DFT results

Compound; Case; Theory; Remark; NQCC C_Q for ¹⁷O [MHz]
amorphous InGaZnO4; "O atom (bonded to 1 In, 1 Ga and 1 Zn; to 1 In, 1 Ga and 2 Zn without the defect; 3.67 Å from the defect) at an O vacancy (charge +2; the missing O was bonded to 1 In, 1 Ga and 1 Zn; nearest metals In at 2.2 Å, Ga at 2.4 Å, Zn at 2.7 Å, Zn at 2.8 Å and In at 3.2 Å)"; LAK on r²SCAN geometries; "such values missed their lab check; a learned potential made the glass"; 4.67